Formula & Space group & System & Functional & Remark & E_form [eV] \\
\hline
Bi₄As₃ & R-3m & neutral Asᵢ, supercell size: 28 atoms, chemical potential limit: Bi-rich & r2SCAN+D4+SOC & doubtful: it includes the strain energy of another functional's geometry & 0.62 \\
Mg₃Cd₃STe₅ & P3m1 & neutral Va_Cd (next to 4 Te), 48 atoms per supercell, pure elements as reference & hybrid DFT (HSE06) & doubtful: it includes the strain energy of another functional's geometry & 3.47 \\
HMnNiO3 & Cmc21 & neutral Ni vacancy, 24-atom cell, from the pure elements & DFT (PBEsol) & doubtful & 0.58 \\
Na₂CS₃ & C2/c & neutral Liᵢ, 36 atoms per supercell, pure elements as reference & hybrid DFT (HSE06) & doubtful: it includes the strain energy of another functional's geometry & -0.36 \\